DFT results

[GGA-PBEsol] LaCrF₆ (space group Fm-3m, #225), S dopant on a F site (S_{F}), substituted fraction x = 1/24: total magnetic moment per cell = 11 μ_B, largest local spin magnetic moment μ_spin = 2.481 μ_B
[GGA-PBEsol] (0001) FeCo₃Ni₃ surface (space group P6₃/m, #176), 10.0 Å thick film: largest local spin magnetic moment μ_spin = 2.866 μ_B
[MACE-MPA-0 (machine-learned potential)] IrZnIn2 (space group P63/mmc), (0001) surface, 8.6 Å film: E_surf = 0.66 J/m2
[HSE] RhPdAs, (100) film, about 8 Å thick (on the ordered crystal's own axes), with Ir for the outermost Rh: work function φ = 4.93 eV
[HSEsol] Co₆Ni₃Cu (space group Amm2, #38): net spin moment = 1.41 μ_B/atom
[GGA-PBEsol] Hf2Ni2GaBi (space group Fdd2), As substituting for Bi, 1 in 4: energy of substitution = -1.24 eV
[PBEsol+D3(BJ)] (110) Cs₅HF₄ surface (space group I4/m, #87), 6.7 Å thick film (remark: doubtful): calculated E_gap = 3.49 eV
[r²SCAN] TaMnPd₆ (space group P4/mmm, #123), Ti dopant on a Ta site (Ti_{Ta}), substituted fraction x = 1/4: DOS within ~0.4 eV of EF = 0.509 states/eV per atom, electron spin polarization in an energy window around EF = 7.15 %, total magnetic moment per cell = 18.22 μ_B, largest local spin magnetic moment μ_spin = 4.343 μ_B
[HSE] TiCu2 (space group P6/mmm), (10-10) surface, 3.6 Å film (remark: doubtful: it includes the strain energy of another functional's geometry): E_surf = 1.98 J/m2
[MS0] AgCuAl2Se4 (space group I-42m), (100) surface, 5.6 Å film: calculated E_gap = 1.08 eV
[SOGGA] TiTaRu₄Al₂ (space group P4/mmm, #123), neutral Al vacancy defect (Vac_{Al}) (site 2 of 2), 32-atom supercell, referenced to the pure elements (remark: doubtful: it includes the strain energy of another functional's geometry): formation energy = 5.55 eV
[BLYP] ZnMoO4 (space group P21/c): formation energy per atom = -2.05 eV atom⁻¹; vs experimental value: ZnMoO4 (P-1): formation enthalpy = -1139.7 kJ/mol, or -1.9687 eV/atom
[r²SCAN+D3(BJ)] La₅B₂N₄O₂ (space group P-1, #2), Cl dopant on an O site (Cl_{O}), substituted fraction x = 1/4: energy of substitution = 2.98 eV
[r²SCAN+rVV10] AuAlS2 (space group P2/c), (010) surface, 14.1 Å film: CBM depth below vacuum = 3.85 eV
[HSE] Hf2Ga2Al (space group P4/mbm), Ti substituting for Hf, 1 in 16: DOS within ~0.4 eV of EF = 0.352 states/eV per atom
[GGA-PBEsol] La3ScO6 (space group Cmc21), N substituting for O (site 1 of 4), 1 in 24: total magnetic moment per cell = 1 μ_B, largest local spin magnetic moment μ_spin = 0.621 μ_B
[PBEsol+D3(BJ)] (110) AgCuAl₃ surface (space group I4mm, #107), 7.9 Å thick film: DOS within ~0.2 eV of EF = 0.457 states/eV per atom
[GGA-PBEsol] LaCoO3 (space group R-3c), Y substituting for La, 1 in 8: DOS within ~0.4 eV of EF = 0.649 states/eV per atom
[HSE] (10-10) CoAg₂Cu₃ surface (space group P-3m1, #164), 9.2 Å thick film (remark: doubtful: the cells may be in different spin or electronic states, so their differences needn't come from the stated change): DOS within ~0.2 eV of EF = 0.273 states/eV per atom, electron spin polarization in an energy window around EF = -2.19 %, largest local spin magnetic moment μ_spin = 2.190 μ_B
[HSE] BaBrI (space group P-62m): formation energy per atom = -2.32 eV atom⁻¹
[r²SCAN] IrCuAl₆ (space group P4/mmm, #123), Mn dopant on a Cu site (Mn_{Cu}), substituted fraction x = 1/4: energy of substitution = -0.70 eV
[rMS-RPBEl] HfPd₃Ga₂ (space group P-3m1, #164), neutral Pd vacancy defect (Vac_{Pd}) (next to 7 Ga, 1 Hf and 6 Pd), 36-atom supercell, referenced to the pure elements (remark: doubtful: it includes the strain energy of another functional's geometry): formation energy = 1.42 eV
[PBEsol+D3(BJ)] ordered Zn₀.₂₅Cd₀.₇₅S₀.₂₅Se₀.₅Te₀.₂₅ (space group Amm2, #38) (remark: doubtful: it includes the strain energy of another functional's geometry): formation energy referenced to the Amm2 phases of Cd₄SSe₂Te and Zn₄SSe₂Te = 39.92 meV/atom
[r²SCAN-L] LaCu2Al3 (space group P6/mmm), Co substituting for Cu, 1 in 18 (remark: doubtful: it includes the strain energy of another functional's geometry): energy of substitution = 0.01 eV